{"formula": "Sc₂Nb₂O₇", "sg": "C2/m", "xc": "DFT-LDA", "density of electronic states g(E) within roughly 0.4 eV on either side of the Fermi level [states/eV per atom]": 0.279}
{"formula": "Ir₄NiSi₂", "sg": "R3̄m", "case": "(0001) in-plane biaxial strain of +4.5%, no out-of-plane cell relaxation", "xc": "DFT (PBEsol)", "lowest zone-center optical phonon frequency (negative if imaginary) [cm^-1]": 81.17}
{"formula": "ordered Mg₀.₂₅Hg₀.₇₅S", "sg": "P3m1", "xc": "DFT-LDA", "ΔE_f [eV/atom]": -0.57}
{"formula": "GaAl₃As₃Sb", "sg": "P3m1", "case": "biaxially strained by -1.2% in the (0001) plane", "xc": "r2SCAN meta-GGA", "ΔE vs. the undeformed cell [meV/atom]": 3.527, "avg. in-plane stress (+ = tension) [GPa]": -1.967}